DSH run on Mg2Cd2HgSeTe4 (Cm) finished: theoretical band gap = 2.00 eV
GGA-PBEsol run on NaAgCdS2 (P3m1) finished: theoretical band gap = 0.00 eV
r2SCAN+D3(BJ) run on PdNb2S4Te2 (C2/m) finished: theoretical band gap = 0.00 eV
HSE run on ZrAuZn (I4mm) finished: theoretical band gap = 0.00 eV
HSE12s+SOC run on Rb3TeO3F3 (R3) finished: theoretical band gap = 5.05 eV
optB88-vdW run on RbCdIrBr4Cl2 (C2), under biaxial strain of +3.6% in the (100) plane finished: theoretical band gap = 1.64 eV
HSE12s run on V3Cr2W7 (Immm), +3.6% biaxial strain in the (100) plane finished: theoretical band gap = 0.00 eV
LDA run on WRu (P-1) finished: theoretical band gap = 0.00 eV [measured: WRu (phase not stated): band gap = 0 eV (a metal, no gap)]
AM05 run on HfMoTi2Si4 (Pm) finished: theoretical band gap = 0.00 eV
B3LYP run on alpha-silver gallium oxide (R-3m), under uniaxial strain of -3% in the [0001] direction, other dimensions fixed finished: theoretical band gap = 2.67 eV [measured: unstrained AgGaO2 (α, delafossite, R-3m): band gap = 2.38 eV]
HSE run on CdHgZn2S4 (R3m) finished: theoretical band gap = 1.66 eV
HSE run on atokite (Pd3Sn), under biaxial strain of +1.2% in the (001) plane finished: theoretical band gap = 0.00 eV
M05-2X run on CaAgP (F-43m) finished: theoretical band gap = 2.96 eV
GGA-PBEsol run on VPbO2 (R-3m), +2% uniaxial strain along [11-20] finished: theoretical band gap = 0.00 eV
r²SCAN run on Ba2ReH7 (Cm), under biaxial strain of +1.6% in the (001) plane finished: theoretical band gap = 1.74 eV
HSE run on Al6AsPS4 (C2/m), with the lattice vectors of Sc6AsPS4 finished: theoretical band gap = 0.00 eV
GGA-PBEsol run on LaNi2SbAs (Cmcm) finished: theoretical band gap = 0.00 eV
M06 run on Ca5Se4Te (I4/m) finished: theoretical band gap = 3.71 eV
optB88-vdW+SOC run on Zr2VFe3 (R-3m), at 8 GPa finished: theoretical band gap = 0.00 eV
MS0 run on V2Cr3 (I4/mmm), under biaxial strain of +0.5% in the (110) plane finished: theoretical band gap = 0.00 eV
optB88-vdW+U run on CsRbLi2Zn2O4 (C222) finished: theoretical band gap = 2.78 eV
GGA-PBEsol run on VGaF6 (R-3), (0001)-plane biaxial strain: +2.25%, cell clamped out of plane (remark: doubtful: the gap is so narrow that the bands may be crossed or inverted) finished: theoretical band gap = 0.14 eV
HSE run on SrLa2Al2 (Cmmm) finished: theoretical band gap = 0.00 eV
HSE12s+SOC run on ScHfN2 (P63/mmc) finished: theoretical band gap = 0.00 eV
HSE12s run on MnP-type platinum monogermanide, under biaxial strain of +3% in the (001) plane finished: theoretical band gap = 0.00 eV [measured: unstrained PtGe (B31, Pnma): band gap = 0 eV (a metal, no gap)]
HSE run on ZrV3Ru4 (Im-3m) finished: theoretical band gap = 0.00 eV
HSE run on In4BiSb3 (P-43m), uniaxially strained by +0.8% along [001] finished: theoretical band gap = 0.00 eV
HSE run on Mo4Se3 (R-3m), with the lattice vectors of Bi4Se3 finished: theoretical band gap = 0.00 eV
HSE run on Yb3LuCo8 (P-4m2) finished: theoretical band gap = 0.00 eV
HISS run on Nb3Ru4Ag (I4/mmm) finished: theoretical band gap = 0.00 eV
LDA run on B2NP (Pmn21) finished: theoretical band gap = 0.48 eV
TM run on Ru5TiSi4 (P4/mmm) finished: theoretical band gap = 0.00 eV